Computed values

| crystal | theory | remark | energy of the singlet relative to the triplet [kJ/mol] |
|---|---|---|---|
| gaseous Pt(OOH)F5 | ωB97M-V//ωB97X-D3(BJ) | the singlet is spin-contaminated, so the true gap may be twice this; a species has a lower, rearranged form; strong spin-orbit coupling is left out | 1.2 |
| gaseous MoH2(EtCp)(SiH3) | ωB97M-V//ωB97X-D3(BJ) | - | 20.0 |